First-principles data

Crystal; Symmetry; System; Functional; Result; measured
burnt lime; -; Sc-on-Ca substitution (Sc(Ca)), substituted fraction x = 1/16; HSE06; "calculated widest gap near the Fermi level 5.061 eV; calculated gap between filled and empty levels 0.000 eV"; undoped CaO (Fm-3m): band gap 7.03 eV
Ag3Al4CuLa2; P-4m2, tetragonal; neutral Cu antisite on the Ag site (Cu(Ag)) (4-fold site), supercell of 40 atoms; r2SCAN+SOC; density of states within about 0.4 eV of the Fermi level 0.589 states/eV per atom; -
PtS4Sn; P3m1, trigonal; -; rev-vdW-DF2; "lattice constant a 3.621 Å; lattice constant c 11.15 Å"; -
Au2GeSb; R-3m, rhombohedral; -; r2SCAN+SOC; "density of states within about 0.2 eV of the Fermi level 0.411 states/eV per atom; mean Fermi velocity 10.21 10⁵ m/s"; -